According to LAK on r²SCAN geometries, a 3C-SiC crystal (F-43m) with 1.5×10²¹ beryllium atoms per cubic centimeter incorporated on 3.12% of its silicon sites (periodic array of neutral dopants, at the undoped r2SCAN lattice, site symmetry 3m, no spin-orbit coupling) (remark: not checked against measurements; another form is close in energy, and other methods may prefer it) has a calculated average minority-spin in-gap impurity band energy relative to the VBM of 0.77 eV, a calculated lowest energy of the in-gap impurity band in the minority-spin channel with respect to the valence band edge of 0.52 eV, a calculated highest energy of the dopant-induced gap band in the minority spin channel with respect to the VBM of 0.95 eV, an occupancy of the minority-spin in-gap impurity band of 0.0 %, a proportion of the impurity-induced minority-spin gap states residing on beryllium of 7 % and a contribution of the atoms neighboring Be to the minority-spin in-gap impurity band of 49 %.
According to rev-vdW-DF2, Cu(CH3C(O)CHC(CH2)O)(P(CH3)3) adsorbed on Al/Cu-terminated θ-CuAl2(101) (remark: some starts fell apart, so it may be short-lived) has a minimum adsorbate–surface Cu–Al distance of 2.43 angstrom, a nearest-neighbour distance from adsorbate Cu to surface Cu of 2.62 angstrom, a minimum adsorbate–surface C–Al distance of 2.24 angstrom, a minimum adsorbate–surface O–Al distance of 1.86 angstrom, a largest C-C bond length inside the adsorbate of 1.49 angstrom and a copper–oxygen bond length in the adsorbate of 2.23 angstrom.
According to HSE06 hybrid DFT, a pair made of Hf at the Al position and an O monovacancy (Hf_Al–V_O) in theta-aluminium oxide (space group C2/m) (in its lowest form at each charge) (remark: not checked against measurements) has an E_f(strained) − E_f(unstrained) for q = +1 at EF = E_VBM, hydrostatic ΔV/V0 = -1.5% of 139 meV, an E_f(strained) − E_f(unstrained) for q = +1 at EF = E_VBM, hydrostatic ΔV/V0 = +1.5% of -142 meV, a formation energy at -2% (001) biaxial strain relative to the unstrained crystal, charge state +1, Fermi level at the valence band maximum of 251 meV, a formation energy at +2% (001) biaxial strain relative to the unstrained crystal, charge state +1, Fermi level at the valence band maximum of -298 meV, a ΔEf (q = +1, EF = E_VBM) at -1% strain under uniaxial stress along [100] of 35 meV and a ΔEf (q = +1, EF = E_VBM) at +1% strain under uniaxial stress along [100] of -37 meV.
According to binary-encounter-Bethe (BEB) theory on G0W0 levels//ωB97X-D3(BJ), gaseous SiFCl3 (name: trichlorofluorosilane) (remark: not checked against measurements) has an incident electron energy at maximum ionization cross section of 76 eV.
At the DFT (PBEsol) level, the band of the rock of CH3 bonded to Si (mixed with the antisymmetric Si-C stretch of CH3 bonded to Si; bend of OH bonded to two Hf; the 2nd highest in wavenumber of 3 such; 2 modes per cell) at the reacting site after the step O-H* + SiMe3(NMe2) → O-SiMe3* + HNMe2 on amorphous HfO2 with 6.7 OH/nm² (1.2 nm² cell) (remark: such values missed their lab check in r2SCAN+rVV10; one small patch, and a learned potential made the glass; the product may have lower forms) shows an ω_harm (intensity-weighted mean) of 712 1/cm.
At the RPBE on rescaled r²SCAN geometries level, the defect pair of aluminum and off-center fluorine, each replacing one iridium atom, in iridium (space group Fm-3m) (108-site supercell, 1.81 Å apart, on lattice sites 2.72 Å apart, sharing no host neighbours, F beside 2 Ir) (remark: the same calculation in r2SCAN missed its lab check on indium's pairs in Cu and Ag; may include binding to the vacancy beside F) shows a pair binding energy (positive when binding is favorable) of 0.912 eV.
At the optB88-vdW on rev-vdW-DF2 geometries level, an ordered monolayer of the thiol C7H8S (R-SH → RS* + H*, R = benzyl, H* on a surface anion) on bare rutile SnO2(110) (remark: not checked against measurements; sensitive to the slab's thickness; a small difference, which magnifies errors) shows a grafting energy per additional molecule between grafting densities of 2.33 and 3.11 nm⁻² (negative = favourable) of -2.0 eV and a grafting energy per additional molecule between grafting densities of 3.11 and 4.66 nm⁻² (negative = favourable) of -0.9 eV.
According to r²SCAN with half a core hole, an O atom (neighbours In at 2.11 Å (which has 5 O), In at 2.14 Å (5 O), In at 2.20 Å (5 O); 3.22 Å from the defect) at an O vacancy (charge +2; the missing O was bonded to 3 In; nearest metals In at 2.3 Å, In at 2.5 Å, In at 3.0 Å, In at 3.6 Å and In at 3.7 Å) in amorphous In-Zn-O with In:Zn = 5:1 (1 eV broadening, energy scale calibrated to ZnO's measured peak) (remark: such values missed their lab check; a learned potential made the glass; includes a lasting rearrangement of the glass) has a X-ray absorption peak energy Ep (O K edge, 5th of 5 peaks) of 538.4 eV.
According to r²SCAN+rVV10, the reaction Si-C + H2S → Si-SH + H-C of one molecule with one Si-C bond in a-SiC:H with 42 at.% H (modeled as Si40C44H60) (at one 1.88 Å bond picked as typical, with the attacked Si bonded to 4 C, and the leaving C to 2 H and 2 Si at angles of 107°, 108° and 111° to the bond, with the molecule beside it, before it reacts) (remark: the glass is a bond-switching model) has a net Bader charge of the silicon atom under attack of 2.72 e, a Bader charge on the leaving C atom of -1.43 e, an atoms-in-molecules (AIM) net charge of the molecule's sulfur of 0.06 e and a Bader effective charge of the H atom that undergoes transfer of -0.06 e.
At the r2SCAN meta-GGA level, hydrogen interstitial defect in a-In-Al-O, In/Al = 2/1 (charge -1, as a hydroxyl whose O is bonded to In at 2.10 Å, In at 2.25 Å, with the next O 1.73 Å from H) (remark: a learned potential made the glass; this method's wavenumbers just missed their lab check) shows a harmonic vibrational frequency of the O-H stretch of 3268 1/cm, an oxygen–hydrogen bond length of 0.987 angstrom and a Bader charge of H of 0.60 e.
According to r²SCAN ΔSCF on r²SCAN+rVV10 geometries, an N atom (bonded to 2 C and Hf; one of 4 alike) of intact adsorbed Hf(NMe2)4 on AlN(10-10) with 1 ML of OH on Al and 1 ML of H on N (1 ML = one per top-layer atom of that element) (coverage 1.08 per nm²) (remark: its lab check passed, but had no case like this; the surface is metastable, as it has a lower form; at best metastable, as a reacted form is lower) has a N 1s binding energy (referenced to the vacuum level of the adsorbate-free surface, calibrated to one measured line) of 401.89 eV, a binding energy offset of the nitrogen 1s photoemission peak from the substrate's own peak of 0.11 eV, an initial-state term of ΔEB(N 1s) relative to the substrate line of -0.45 eV and a screening component of the substrate-referenced nitrogen 1s binding-energy shift of 0.56 eV.
According to LAK on r²SCAN geometries, a Zn atom (bonded to 4 O; 3.28 Å from the defect) at interstitial H (charge +1; as a hydroxyl; nearest metals Ga at 2.3 Å, Zn at 2.6 Å, Zn at 2.6 Å, Ga at 3.1 Å and Zn at 3.1 Å) in amorphous Ga-Zn-O with Ga:Zn = 2:1 (remark: such values missed their lab check; a learned potential made the glass) has a zinc-67 quadrupolar coupling C_Q of 22.5 MHz.
According to RPBE//r²SCAN+rVV10, the etch step (*Si)2(*SiBr)SiBr + NH3(g) → (*Si)2(*SiBr)Si(NH2) + HBr(g) (NH3 replacing Br) on (100) silicon with a 2×1 dimer reconstruction and every dimer atom singly Br-terminated (1.18 nm² cell) (remark: not checked against measurements) has a ΔE_ads prior to reaction (< 0 when bound) of 0.06 eV, an overall reaction energy (isolated reactants to isolated products) of 0.34 eV, an E(adsorbed products) − E(separated reactants) of 0.45 eV and a desorption energy of the gas-phase product of -0.11 eV.
According to r²SCAN+rVV10, V,N-codoped polar orthorhombic ZrO2 (Pca2₁) with V on 6.25% of cation sites and N on 3.12% of anion sites (stress-free, one quasi-random Zr30V2O62N2 cell, single domain, axis 1 the long one and 3 along the polarization as counted from fluorite) (remark: not checked against measurements) has a d31 piezoelectric coefficient of -5.9 pm/V, a d32 piezoelectric coefficient of -3.4 pm/V, a d15 piezoelectric coefficient of -5.7 pm/V and a d24 piezoelectric coefficient of 9.2 pm/V.
At the HSE06 hybrid DFT level, Ge on La's site in hexagonal La2O3 (space group P-3m1) (charge -2, spin 1/2, about C1 symmetry, nucleus: O with 5 La at 2.39 to 2.81 Å, 3.43 Å from the atom with the most spin) (remark: this charge is never the stable one) shows a ¹⁷O isotropic hyperfine coupling constant of -9.53 MHz, an electron–nuclear dipolar coupling constant T for ¹⁷O (A∥ = A_iso + 2T) of -2.34 MHz, a ¹⁷O quadrupolar coupling constant CQ of 1.63 MHz, an electric field gradient asymmetry parameter of 0.22, a Voronoi spin population of the atom of 0.024 electrons and a local s-channel spin population (PAW-sphere projection) of 0.001 electrons.
At the DD-r²SCAN level, Ge at the Al position (Ge_Al) in zinc-blende aluminium arsenide (net spin 0 μB at charge +1 and 1 μB at charge 0) (remark: such values missed their lab check) shows a Franck–Condon shift dFC in charge state +1, from the geometry of charge state 0 of 0.24 eV, a Huang–Rhys factor S for relaxation in charge state +1 from the geometry of charge state 0 of 9.3, an effective phonon energy ħΩ in charge state +1, along the +1/0 configuration coordinate of 24 meV, a Franck–Condon shift dFC in charge state 0, from the geometry of charge state +1 of 0.22 eV, a Huang–Rhys factor S for relaxation in charge state 0 from the geometry of charge state +1 of 9.2 and an effective phonon energy ħΩ in charge state 0, along the +1/0 configuration coordinate of 22 meV.